With rev-vdW-DF2, we obtain for the band of the antisymmetric C-H stretch of CH3 bonded to Si (6 modes per cell) at the reacting site after the step O-H* + SiMe3(NMe2) → O-SiMe3* + HNMe2 on Si(100)-(2×1), with one OH and one H on each dimer, and every OH on the same side of the row (1.2 nm² cell) (remark: not checked against measurements; the product may have lower forms) an I_IR per cell (E ⊥ surface) of 16 km/mol.
With PBEsol, we obtain for the band of the antisymmetric Mo-Cl stretch of Cl bonded to Mo (one mode per cell) at the reacting site after the step O-MoCl4* + H2O → O-MoCl3(OH)* + HCl (earlier: MoCl5 binds at O-H and loses Cl as HCl) on α-cristobalite SiO2(101) slab bearing 4.9 single silanols (≡Si-OH) per square nanometer of surface (simulation cell of 1.6 nm²) (remark: not checked against measurements; the product may have lower forms; less sure, as it couples to atoms that were held) an I_IR per cell (E ⊥ surface) of 5.2 km/mol.